Calculated properties

## SrCa<sub>2</sub>O<sub>3</sub> (space group P-3m1, No. 164)
DFT (LDA) results
bulk elastic modulus: 118 GPa

## SrCo<sub>2</sub>Ga<sub>2</sub> (space group P4/nmm, No. 129)
MACE-MPA-0 (machine-learned potential) results
bulk elastic modulus: 69 GPa

## NbPo2H (space group R3m)
rev-vdW-DF2 results
bulk elastic modulus: 42 GPa

## Be<sub>2</sub>Zn<sub>3</sub>SSe<sub>4</sub> (space group I-4m2, No. 119)
SevenNet-l3i5 (machine-learned potential) results
bulk elastic modulus: 70 GPa

## YGaN<sub>2</sub> (space group P3m1, No. 156)
PET-OMAD-S (machine-learned potential) results
bulk elastic modulus: 131 GPa

## TiMo<sub>5</sub>Al<sub>2</sub> (space group P-4m2, No. 115)
MACE-MPA-0 (machine-learned potential) results
bulk elastic modulus: 231 GPa

## Mg<sub>3</sub>IrGa<sub>3</sub>Ge<sub>2</sub> (space group P-62m, No. 189)
DFT-PBEsol results
bulk elastic modulus: 81 GPa

## rock-salt InAs (space group Fm-3m)
DFT-PBEsol results
bulk elastic modulus: 74 GPa
experiment: bulk modulus = 40.6 GPa (6-coordinate, high-pressure phase)

## YSc<sub>2</sub>H<sub>3</sub>I<sub>6</sub> (space group Cm, No. 8)
rVV10 results
bulk elastic modulus: 31 GPa

## TiSi<sub>3</sub>O<sub>8</sub> (space group Immm, No. 71)
DFT-PBEsol results
bulk elastic modulus: 272 GPa

## Ti<sub>6</sub>CoCu<sub>5</sub> (space group Cmm2, No. 35)
MACE-MPA-0 (machine-learned potential) results
bulk elastic modulus: 147 GPa

## LaRh<sub>2</sub>SbAs (space group P4/nmm, No. 129)
PET-OMat-S (machine-learned potential) results
bulk elastic modulus: 117 GPa